Computed values

DFT-r2SCAN run on SrO (P63/mmc, no. 194) finished: theoretical lowest direct bandgap = 3.91 eV; vs observed: SrO (NaCl structure, Fm-3m): smallest direct gap = 5.79 eV (2 K, at X)
r2SCANh run on antiperovskite Mg3AsN (Pm-3m, no. 221) finished: theoretical lowest direct bandgap = 2.54 eV, theoretical band gap in the presence of spin-orbit coupling = 2.47 eV, calculated density = 3.64 g/cm3, E_compound − E_competing phases = -38 meV atom⁻¹
r2SCAN+rVV10 run on Bi2LiNaO6 (P-1, no. 2) finished: theoretical lowest direct bandgap = 1.70 eV
DFT-HSE06 run on BaSiTeSe2 (Pnma, no. 62) finished: theoretical lowest direct bandgap = 2.26 eV, theoretical band gap in the presence of spin-orbit coupling = 2.06 eV
DFT-HSE06 run on Li2GeSe3 (Cmc21, no. 36) finished: theoretical lowest direct bandgap = 2.87 eV, theoretical band gap in the presence of spin-orbit coupling = 2.49 eV
HSE06+D3 run on NiAs-type MgS (P63/mmc) finished: theoretical lowest direct bandgap = 5.11 eV, calculated density = 2.79 g/cm3; vs observed: MgS (Fm-3m): density = 2.68 g/cm³ (pycnometry)
r2SCAN+rVV10 run on VLuO4 (C2/m, no. 12) finished: theoretical lowest direct bandgap = 2.56 eV; vs observed: VLuO4 (I41/amd): band gap = 3.8 eV (single crystal)
DFT-HSE06 run on AsTe3 (R-3m, no. 166) finished: theoretical lowest direct bandgap = 0.37 eV, theoretical band gap in the presence of spin-orbit coupling = 0.00 eV
DFT-HSE06 run on Th3AsN3 (P42/mnm) finished: theoretical lowest direct bandgap = 1.62 eV, theoretical band gap in the presence of spin-orbit coupling = 1.56 eV
DFT-HSE06 run on Ga2MgTe2Se2 (C2, no. 5) finished: theoretical lowest direct bandgap = 2.39 eV, theoretical band gap in the presence of spin-orbit coupling = 2.21 eV
DFT-HSE06 run on olivine-type Cd2GeO4 (Pnma, no. 62) finished: theoretical lowest direct bandgap = 2.80 eV, theoretical band gap in the presence of spin-orbit coupling = 2.79 eV; vs observed: band gap = 3.15 eV (indirect)
DFT-HSE06 run on Gd3Si2O8Br (Ima2, no. 46) finished: theoretical lowest direct bandgap = 5.66 eV
DFT-HSE06 run on LiSiB (P-6m2, no. 187) finished: theoretical lowest direct bandgap = 1.44 eV
DFT-HSE06 run on RbSiH2F3 (R3m, no. 160) finished: theoretical lowest direct bandgap = 7.83 eV
DFT-HSE06 run on MnSbF9 (P-3, no. 147) finished: theoretical lowest direct bandgap = 4.85 eV, theoretical band gap in the presence of spin-orbit coupling = 4.84 eV
DFT-HSE06 run on Sn2K2O3 (I213, no. 199) finished: theoretical lowest direct bandgap = 1.89 eV, theoretical band gap in the presence of spin-orbit coupling = 1.76 eV